First-principles data

When cubic Mg₃ZnO₄ (space group Pm3̄m, No. 221) is calculated with DFT-LDA, the formation energy per atom is -2.81 eV/atom. We ran PET-OMat-S+D3(BJ) (machine-learned potential) on triclinic AgGaP₂Se₅S (space group P1, No. 1) and found that its formation energy per atom is -0.23 eV/atom. We ran HSE06 hybrid DFT on Mg3PtPd2 (space group P4/mmm) and found that its formation energy per atom is -0.91 eV/atom. We ran PBEsol+D3(BJ) on monoclinic AgSn (space group P2/m, No. 10) and found that its formation energy per atom is 0.01 eV/atom. When orthorhombic HfNb₂Mo₃ (space group Cmmm, No. 65) is calculated with MACE-MPA-0 (machine-learned potential), the formation energy per atom is -0.07 eV/atom. We ran WC on monoclinic CdHg₃SSe₃ (space group Pm, No. 6) (remark: doubtful: it includes the strain energy of another functional's geometry) and found that its formation energy per atom is -0.30 eV/atom. We ran DFT (PBEsol) on rhombohedral Ge₃Si₄ (space group R3̄m, No. 166) and found that its formation energy per atom is 0.01 eV/atom. We ran TM on CuHg2AlS4 (space group I-42m) and found that its formation energy per atom is -0.44 eV/atom. We ran RPA@r²SCAN on trigonal Co₂Al₂Ge (space group P3̄m1, No. 164) and found that its formation energy per atom is -0.33 eV/atom. When tetragonal Sc₂TiZnC (space group P4/mmm, No. 123) is calculated with HSE06 hybrid DFT, the formation energy per atom is -0.53 eV/atom. We ran HSE06 hybrid DFT on cubic CrIn₄ (space group Im3̄m, No. 229) and found that its formation energy per atom is 0.31 eV/atom. We ran r2SCAN meta-GGA on orthorhombic Hf₂TiCoV₄Ge₄ (space group Amm2, No. 38) and found that its formation energy per atom is -0.41 eV/atom. When LaNbO4 (space group P2/c) is calculated with DFT-LDA (remark: doubtful: it includes the strain energy of another functional's geometry), the formation energy per atom is -3.54 eV/atom. When cubic Au₄InPd₇ (space group P4̄3m, No. 215) is calculated with HSE06 hybrid DFT, the formation energy per atom is 0.15 eV/atom. When Ca2LaS3 (space group P-3m1) is calculated with r²SCAN+SOC, the formation energy per atom is -2.43 eV/atom. We ran PET-MAD-S 1.6 (machine-learned potential) on SrHfP2 (space group R-3m) and found that its formation energy per atom is -1.42 eV/atom.